DFT results

optB88-vdW//r2SCAN+rVV10 run on amorphous HfO2 with 6.7 OH/nm², reaction [C5H7O2]* + MoCl5 → Cl* + [C5H7O2]MoCl4* at a full inhibitor layer of acetylacetone (enol) (bound by Hacac + OH* → C5H7O2* + H2O; 3.3 per nm²), 1.19 nm² supercell (remark: not checked against measurements; an electron may have moved between the precursor and the surface; one patch of a glass that a learned potential made; the adsorbed precursor is ionized, so this holds only at about one per cell) finished: activation barrier (from the adsorbed state) = 1.46 eV
transition-state theory on optB88-vdW//r2SCAN+rVV10 run on α-cristobalite SiO2(101) at a coverage of 4.9 Cl nm⁻², reaction Cl* + RuO4 → RuO4Cl* (bound by one of its O in the place of that Cl), lateral cell area 1.63 nm², under 10 Pa of gas (remark: r2SCAN+rVV10 missed its lab check on sticking probabilities) finished: Arrhenius activation energy of the reaction from the adsorbed state (250 °C) = 1.32 eV, log10 of the rate constant of the reaction from the adsorbed state in s⁻¹ (250 °C) = -1.5, log10 of the reverse rate constant in s⁻¹ (250 °C) = 5.2, log10 of the forward rate per site in s⁻¹, ignoring the reverse reaction (250 °C) = -9.3
RPBE//r2SCAN+rVV10 run on fluorine-terminated TiN(111) with fluorine on every site that the next nitrogen layer would occupy, reaction F* + HfCp(NMe2)3 → NMe2* + Hf(C5H5)F(NMe2)2 (HfCp(NMe2)3 = (cyclopentadienyl)tris(dimethylamido)hafnium), 0.93 nm² supercell (remark: r2SCAN+rVV10 missed its lab check on barriers; a lower path may exist; a structure isn't fully relaxed; crowded by its periodic images) finished: activation barrier (from the adsorbed state) = 3.91 eV, transition-state energy (relative to the separated reactants) = 4.43 eV
rev-vdW-DF2//r2SCAN+rVV10 run on bare Cu(111), trichloro(cyclopentadienyl)hafnium adsorbed on a full inhibitor layer of acetic acid (bound by AcOH → C2H3O2* + ½ H2; 6.7 per nm²), 1.48 nm² cell (remark: not checked against measurements) finished: molecular adsorption energy (negative if bound) = -0.37 eV
r2SCAN+rVV10 run on clean W(110), reaction [C6H6N]* + AlCl3 → Cl* + [C6H6N]AlCl2* at a full inhibitor layer of aniline (bound by aniline → C6H6N* + ½ H2; 2.7 per nm²), 1.48 nm² supercell (remark: not checked against measurements) finished: transition-state energy (relative to the separated reactants) = -0.59 eV, activation barrier (from the adsorbed state) = 1.28 eV, reaction energy (from the separated reactants to the adsorbed products) = -1.59 eV